DFT results

* α-cobaltous iodide [P-3m1]: rVV10 (remark: not the ground state) magnetic moment per atom 0.95 μ_B/atom
* AlIn5N3As3 [Cm], +1.5% [010] uniaxial strain: DFT-PBE calculated VBM–CBM gap 0.00 eV
* W2CdMgO6 [Pmn21], -1.2% (010) biaxial strain: PET-OMAD-S (machine-learned potential) strain energy per atom 2.435 meV per atom, mean in-plane stress (negative in compression) -3.126 GPa
* tantalum(III) nitride [P63/mmc]: DFT (LDA) electronic density of states near the Fermi level (within about 0.2 eV) 0.259 states/eV per atom, mean carrier speed at the Fermi energy 4.933 10⁵ m/s, Voigt–Reuss–Hill shear modulus 227.5 GPa, aggregate Young's modulus Y (VRH) 567.1 GPa, energy per atom referenced to the P-62m structure 209.3 meV per atom, Poisson's ratio νH in the Hill approximation 0.246; vs expt.: TaN (hcp): Young's modulus = 575.6 GPa